Calculated properties

Q: What does RPBE//rev-vdW-DF2 give for the reaction HI* → H* + I* on Ru(0001) precovered with 1.3 PhEt per nm² (1.59 nm² cell, PhEt: ethylbenzene) (remark: the clean surface's value is doubtful; the clean surface's cell may differ in width)?
A: The transition-state destabilization relative to the clean surface, both energies referenced to the gas (positive = less stable) is 0.36 eV.

Q: What does rev-vdW-DF2 give for the reaction Rh(cod)(Cp)* + O* → Rh(cyclo[CCH2CH2CHCHCH2CH2CH])(Cp)* + OH* on Rh(211) precovered with 7.9 O per nm² (1.78 nm² cell, cod: 1,5-cyclooctadiene) (remark: this method missed its lab check on clean surfaces' barriers; the barrier may be too high, as the path starts above the reactants' lowest state; the surface itself rearranges; the layer rearranges into a higher form than its reference, and a lower one may exist; the clean surface's cell may differ in width)?
A: The transition-state destabilization relative to the clean surface, both energies referenced to the gas (positive = less stable) is 3.83 eV.